Computed values

rev-vdW-DF2//r2SCAN+rVV10 gives tetrakis(tert-butoxo)hafnium adsorbed on a full inhibitor layer of butylphosphonic acid (bound by BuPO3H2 → PC4H10O3* + ½ H2; 5.7 per nm²) on bare Ru(0001) surface (surface cell area 1.57 nm²) (remark: not checked against measurements; the reference layer relaxed to a lower form) a molecular adsorption energy (negative if bound) of -0.67 eV.

optB88-vdW//r2SCAN+rVV10 predicts that 1-hexyne adsorbed on a-Al₂O₃ with a surface OH coverage of 7.2 per nm² (surface cell area 1.11 nm²) (remark: not checked against measurements; includes a surface proton's move; one patch of a glass that a learned potential made; the slab has a lower form) has a molecular adsorption energy (negative if bound) of -0.98 eV.